Co1 Ge1 Hf1 [P-62c, no. 190], iridium substitutional on cobalt (next to 6 Ge and 3 Hf), 1 in 12
functional: DFT-HSE06
density of electronic states g(E) within roughly 0.4 eV on either side of the Fermi level: 0.289 states/eV per atom

Ca2 Ga3 Ir4 Zn1 [P-4m2, no. 115], neutral zinc-on-calcium antisite, 30-atom cell
functional: DFT-r2SCAN
density of electronic states g(E) within roughly 0.4 eV on either side of the Fermi level: 0.402 states/eV per atom

Ge3 Pu1 [P4/mmm, no. 123], tungsten substitutional on plutonium, 1 in 8
functional: DFT-PBEsol
density of electronic states g(E) within roughly 0.4 eV on either side of the Fermi level: 1.144 states/eV per atom
spin polarisation of the electronic states near the Fermi level: 8.93 %
total spin magnetic moment of the cell: 4.719 μ_B
largest local magnetic moment (spin contribution): 4.605 μ_B

C7 Ta5 V2 [R-3m, no. 166], tungsten substitutional on tantalum (site 3 of 3), 20% W
functional: r²SCAN+SOC
density of electronic states g(E) within roughly 0.4 eV on either side of the Fermi level: 0.414 states/eV per atom

tetragonal Pt3Al [P4/mbm, no. 127], tantalum substitutional on platinum (site 3 of 3), 1 in 24
functional: DFT-PBEsol
density of electronic states g(E) within roughly 0.4 eV on either side of the Fermi level: 0.421 states/eV per atom

Ag1 Cu2 I4 [I-4, no. 82], bromine substitutional on iodine, 1 in 20
functional: GFN1-xTB (tight binding)
density of electronic states g(E) within roughly 0.4 eV on either side of the Fermi level: 1.496 states/eV per atom

Mg3ScPt12 [P4/mmm], neutral Mg-on-Pt antisite (site 5 of 5), 32-atom cell
functional: r²SCAN-L
density of electronic states g(E) within roughly 0.4 eV on either side of the Fermi level: 0.688 states/eV per atom

Pd5 Te1 [Cmmm, no. 65], neutral vacant palladium site (site 1 of 3), 36-atom cell
functional: HISS
density of electronic states g(E) within roughly 0.4 eV on either side of the Fermi level: 0.407 states/eV per atom

TaRuCoPt [Pmmm], Zn substituting for Co, 1 in 8
functional: DFT-PBEsol
density of electronic states g(E) within roughly 0.4 eV on either side of the Fermi level: 0.720 states/eV per atom

Sc3 Te4 [Pbam, no. 55], sulfur substitutional on tellurium (4-fold site), 1 in 16
functional: HSE12
density of electronic states g(E) within roughly 0.4 eV on either side of the Fermi level: 0.235 states/eV per atom

Al4 Co2 Ta1 Ti1 [P4mm, no. 99]
functional: OFR2
density of electronic states g(E) within roughly 0.4 eV on either side of the Fermi level: 0.673 states/eV per atom

Ir3 V2 Zn1 [P4/mmm, no. 123], copper substitutional on zinc, 1 in 4
functional: DFT-HSE06
density of electronic states g(E) within roughly 0.4 eV on either side of the Fermi level: 0.615 states/eV per atom

Al5 Rh1 Ti1 [P4/mmm, no. 123], neutral vacant rhodium site, 28-atom cell
functional: r²SCAN+rVV10
density of electronic states g(E) within roughly 0.4 eV on either side of the Fermi level: 0.402 states/eV per atom

Co3 Ni4 [I4/mmm, no. 139], silver substitutional on nickel (site 2 of 2), 12.5% Ag
functional: DFT-PBEsol
density of electronic states g(E) within roughly 0.4 eV on either side of the Fermi level: 1.160 states/eV per atom
spin polarisation of the electronic states near the Fermi level: -65.10 %
total spin magnetic moment of the cell: 14.23 μ_B
largest local magnetic moment (spin contribution): 1.740 μ_B

1T-vanadium diselenide, tantalum substitutional on vanadium, 1 in 9
functional: r²SCAN+D3(BJ)
density of electronic states g(E) within roughly 0.4 eV on either side of the Fermi level: 0.484 states/eV per atom
spin polarisation of the electronic states near the Fermi level: 76.15 %
total spin magnetic moment of the cell: 9.521 μ_B
largest local magnetic moment (spin contribution): 1.412 μ_B

Sc2 Sn1 Zn2 [P4/mbm, no. 127]
functional: DFT (LDA)
density of electronic states g(E) within roughly 0.4 eV on either side of the Fermi level: 0.557 states/eV per atom